{"compound": "(112)[11̄0] symmetric tilt GB in C11b-structured WSi₂", "method": "r2SCAN", "largest interstitial site radius, taken to the nearest atomic centre rather than the atom's surface [Å]": 2.30}
{"compound": "phosphorus-doped germanium (Fd-3m) with a substitutional dopant concentration of 3.4×10²⁰ cm⁻³ (0.781 at.%)", "system": "periodic array of neutral dopants, at the undoped r2SCAN lattice, no spin-orbit coupling, conduction band edge taken at L", "method": "r2SCAN", "remark": "not checked against measurements", "energy shift on doping of the lowest component of the split conduction band minimum [eV]": -0.247, "spectral weight of the lowest level formed by splitting of the conduction band edge E_c [%]": 10, "shift of the second-lowest split CBM level upon doping [eV]": -0.036, "spectral weight of the second-lowest level of the split conduction band edge [%]": 85}
{"compound": "wz-AlN:La (25 at.% of cations) with La in unbroken [0001] columns", "system": "stress-free, Al36La12N48 cell, uniform polarization reversal through the layered hexagonal structure", "method": "r2SCAN+rVV10", "average relative displacement of anions and cations on polarization reversal [Å]": 1.218, "effective anion charge averaged over the switching path [e]": -2.94}
{"compound": "SiH₃I crystal", "system": "molecular crystal, space group P21/c, 4 formula units per primitive cell", "method": "rev-vdW-DF2", "density ρ [g/cm³]": 2.748, "unique-axis cell parameter [Å]": 8.287, "lowest optical phonon frequency at q = 0 [cm^-1]": 27}